DFT results

According to r2SCAN meta-GGA, Sr₃CuIrO₆ [C2/c] has a spacing between the uppermost valence band and the next one of like spin of 0.18 eV.